PBE+D3(BJ) predicts that trigonal ordered ZrS1.5Se0.5 [P3m1, #156] has a formation energy of -1.4 eV atom⁻¹. rev-vdW-DF2 gives monoclinic AlB3N4 [Pm, #6] (uniaxial strain ∥ [100]: +2%, transverse dimensions constant) a reciprocal of the direction-averaged inverse hole effective mass of 0.934 m_0, an elastic strain energy of 5.315 meV/atom and a uniaxial stress (tension positive) of 11.43 GPa. revTPSS gives rhombohedral AgTaO3 [R-3c, #167] (uniaxial strain ε = +1.5% along [0001]) an average electron effective mass of 0.45 m_0. r2SCAN meta-GGA gives orthorhombic HfZrTi2Ge4Si4 [C222, #21] (uniaxial strain ε = -0.75% along [010]) an a of 8.652 Å, a b of 8.782 Å, a length of lattice vector c of 5.044 Å, a density of 6.657 g/cc, a ⟨dNN⟩ of 2.616 Å and a shortest center-to-vertex distance in the Ti coordination polyhedron of 2.641 Å. MACE-MPA-0 (machine-learned potential) gives Ca2ZrTiO6 [Fm-3m] an atomic volume of 13 Å³/atom. MACE-MPA-0 (machine-learned potential) gives a two-dimensional (2D) nanosheet of ordered TiSe0.25S1.75 (-1.5% uniaxial strain along the shortest lattice vector) an elastic strain energy of 1.993 meV/atom and a uniaxial stress (tension positive) of -1.245 N/m. r2SCAN+D3(BJ) gives trigonal Hf2PtSe4Te2 [P3m1, #156] an electronic density of states near the Fermi level (within about 0.2 eV) of 0.146 states/eV per atom. PBE+D3 gives Ge9Si [R3m] (-3.6% biaxial strain in the (0001) plane) an elastic strain energy of 32.51 meV/atom and a mean in-plane stress σ∥ (positive = tensile) of -6.572 GPa. MACE-MPA-0 (machine-learned potential) gives tetragonal NbO2 [I41/a, #88] a relative energy vs. the C2/m polymorph of -36.20 meV/atom. MACE-MPA-0 (machine-learned potential) predicts that monoclinic Pb3Se2Te [C2/c, #15] (ε_biax = -2.4% in the (100) plane) has an elastic strain energy of 6.512 meV/atom and a mean in-plane stress σ∥ (positive = tensile) of -1.370 GPa. PBE+D3 gives monoclinic Ga2Al2PSb3 [Pm, #6] (ε_biax = +2.25% in the (001) plane) an atomic volume of 28 Å³/atom. DFT (PBEsol) gives Cd5SeTe4 [I4/mmm] an elastic tensor component C33 of 97.03 GPa, an elastic tensor component C44 of 18.45 GPa, a Poisson's ratio from the Hill-averaged bulk and shear moduli of 0.320, a longitudinal sound velocity vl (polycrystalline) of 3.487 km/s, a transverse acoustic velocity vT in polycrystalline form of 1.793 km/s and an elastic-constant Debye temperature TD of 201.5 K.